{"formula": "wurtzite MgTe(10-10) surface", "case": "11.9 Å film", "xc": "DFT (LDA)", "ionization energy [eV]": 6.12}
{"formula": "orthorhombic AlO2Rb(010) surface", "sg": "Pna2_1, no. 33", "case": "11.9 Å film", "xc": "HSE06@PBE", "ionization energy [eV]": 5.84}
{"formula": "GaAlO3", "sg": "R3c", "case": "(11-20) surface, 7.4 Å film", "xc": "PBEsol+D3", "ionization energy [eV]": 7.05}
{"formula": "rhombohedral CdCl2", "sg": "R-3m, no. 166", "case": "atomically thin sheet, 1 layer", "xc": "WC", "ionization energy [eV]": 7.97}